Calculated properties

O4Sc2Sr in #63, neutral vacant oxygen site (next to 4 Sc), 42-atom cell by DFT-r2SCAN -> avg. 1NN radial relaxation around the defect (+ outward, − inward) 0.062 Å, maximum atomic displacement in the host lattice 0.064 Å